First-principles data

| Crystal | System | Method | d_avg of the bonds involved in the stretching mode [Å] |
|---|---|---|---|
| α-cristobalite SiO2(101) with 4.9 single silanols per nm² | band of the Hf-O stretch of OH bonded to Hf (one mode per cell) at the reacting site before the step Hf-O-H* + Zr(NMe2)4 → Hf-O-Zr(NMe2)3* + HNMe2 (earlier: HfCl4 binds at O-H and loses Cl as HCl, then H2O replaces the grafted group's Cl with OH, releasing HCl (three times)), 1.6 nm² cell | DFT-PBEsol | 1.915 |